Calculated properties

Crystal; System; Functional; Remark; Result
amorphous sp² network of BN; reaction B-N + H2S → B-SH + H-N of one molecule with one B-N bond, averaged over 3 representative bonds; r2SCAN+rVV10; "this method missed its lab check on reaction energies; the glass is a bond-switching model; at some sites the attacked bond doesn't fully break"; reaction energy ΔE referenced to the isolated molecule and the bare glass, negative if favorable 0.67 eV
elementary step cyclo[CH(SiCl2)CHCHCHCH]* → cyclo[CH(SiCl)CHCHCHCH]* + Cl* on C54-type TiSi2(131) with mixed Si/Ti termination (lattice setting a < b < c); -; RPBE//rev-vdW-DF2; not checked against measurements; reaction energy E_rxn, non-interacting separate adsorbates -0.49 eV